DFT results

* YCI [No. 12], orbitals: C I Y: r2SCAN+D4 share of C s in the states at a free layer's Fermi level 0.00 %, share of C p in the states at a free layer's Fermi level 30 %, share of I s in the states at a free layer's Fermi level 0.00 %, share of I p in the states at a free layer's Fermi level 7 %, share of Y s in the states at a free layer's Fermi level 0.00 %, share of Y d in the states at a free layer's Fermi level 60 %